Simulation summary

magnesium cobalt sulfide (space group Fd3̄m) (temperature: 300) was studied in HSE06 hybrid DFT, where its highest principal lattice thermal conductivity at 300 K from the Peierls–Boltzmann equation with the HSE06 hybrid functional equals 25.93 W/mK, its HSE06-BTE average κ_lat at 300 K with no isotope scattering equals 26.40 W/mK, its fractional four-phonon scattering rate Γ_4/Γ_tot of heat-carrying phonons at 300 K from the HSE06 Boltzmann transport equation (BTE) equals 3.0 %, its phonon mean free path at 50% cumulative lattice thermal conductivity at 300 K (BTE, HSE06) equals 133.0 nm, its a-axis lattice thermal conductivity at 300 K (BTE, HSE06) equals 25.93 W/mK and its κ_ph,b (300 K, HSE06 BTE) equals 25.93 W/mK.

Within r2SCAN meta-GGA, Ti3CrC4 (space group P63/mmc) is found to have a ρ_calc of 5.26 g cm⁻³, an E_coh per atom of 6.72 eV/atom and a DOS at the Fermi level of 0.079 per eV per atom.

NO₃MoF₅ (space group Cm) was studied in BSE on r2SCAN, where its N K-edge XLD equals 23.15 Mb and its BSE depth of the lowest-energy N K-edge XAS peak below the CBM equals 8.7 eV.

Ta₃Sn₄HfS₈ (space group P6₃/mmc) was studied in r2SCAN+rVV10, with independent particles, where its imaginary refractive index k of the film at 193 nm equals 2.10, its n (film, λ = 193 nm) equals 1.88 and its film thickness required to reach an optical density of 3 at 193 nm equals 51 nm.